- Zn2WO4 (space group C2/c), O vacancy, site 8f at 0.15 0.29 0.68: r2SCAN with HSE06 band edges double acceptor level (-/2-) above E_v 1.37 eV, double acceptor level (-/2-) below E_c 0.50 eV
- BaCaCoN2 (space group C2/m), (010) surface, ending in BaCaCoN2 over BaCaCoN2, from the bulk band edges: HSE06 electron affinity 2.03 eV
- baddeleyite-type HfO2, Ba-on-Hf substitution complexed with a Ta-on-Hf substitution (Ba_Hf–Ta_Hf): HSE06 (remark: the host may rearrange around Ba_Hf–Ta_Hf(+2); a lower state of Ba_Hf–Ta_Hf(+2) may be missing; the host may rearrange around Ba_Hf(+1); a lower state of Ba_Hf(+1) may be missing) binding energy for Fermi level at the host's own trapped hole's level (positive means attraction) 0.10 eV
- SnBiAs (space group C2/m): r2SCAN+rVV10 first-neighbor distance r(Sn–As) 2.69 Å, nearest-neighbour Bi–Bi distance 3.02 Å
- Er2MgSe4 (space group Fd-3m), Al on Mg's site, in the growth that favours it most: r2SCAN+rVV10 with HSE06 band edges defect formation energy of the +1 charge state for E_F at the valence band edge -1.37 eV, defect formation energy of the 0 charge state for E_F at the valence band edge 0.78 eV
- arsenopyrite-type RuSbTe(100), Te termination above Ru: r²SCAN isotropic surface stress f (tensile positive) -0.8 N/m
- CdPtGeO5 (space group C2/c), interstitial O, in equilibrium with the phases into which the crystal would decompose: r2SCAN with HSE06 band edges (remark: further charges may be stable) defect formation energy of the 0 charge state for E_F at the valence band edge 2.54 eV, defect formation energy of the -2 charge state for E_F at the valence band edge 3.24 eV
- Ca4AsPO (space group I4mm), C-on-As substitution (C_As): r2SCAN with HSE06 band edges zero-phonon line (ZPL) for electron capture at q = 0 1.11 eV, d_FC (electron capture, initial charge state 0) 0.44 eV, mean energy of the phonons coupled to electron capture by a center of charge 0 32 meV, S (Huang–Rhys, lower bound) for e⁻ capture at q = 0 13.6, configuration-coordinate crossing-point barrier for electron capture by the 0 charge state 0.26 eV, vertical emission energy for radiative electron capture by the 0 state 0.67 eV
- TlTaS3 (space group Pnma), S vacancy, site 4c at 0.25 0.25 0.79: r2SCAN with HSE06 band edges (remark: further charges may be stable) double donor level (2+/+) below E_c 0.02 eV, donor level (+/0) below E_c 0.00 eV
- Ba3SrSb2O9 (space group P-1), Sr monovacancy (V_Sr), 1b site (0, 0, 0.5), under growth conditions most favorable to the defect: r2SCAN with HSE06 band edges formation energy with the Fermi level at midgap 0.95 eV
- monoclinic ZrO2 (space group P21/c), C-on-O substitution complexed with a F-on-O substitution (C_O–F_O): PBE0 (remark: C_O–F_O(+7) may not be converged) transition level (7+/5+) above E_v 2.59 eV
- CuAu-I ordered In0.5Ga0.5As, Sn-on-In substitution complexed with a Ga monovacancy (Sn_In–V_Ga), modeled as an ordered alloy: HSE06 (remark: Sn_In–v_Ga can rearrange into a lower defect) double acceptor level (-/2-) above E_v 0.33 eV, double acceptor level (-/2-) below E_c 0.29 eV